Simulation summary

bismuth tungstate in Pca21 by r2SCANh → calculated energy band gap 3.32 eV
LaTaN2S in P4mm by r2SCAN+D4 → net spin moment 0.00 μ_B/atom
V2NiSb2 in P-6m2 by DFT-r2SCAN → ΔEf -0.23 eV per atom
(101) NaTaNb2N4 surface in Pmma by DFT-r2SCAN → γ_surf 1.85 J m-2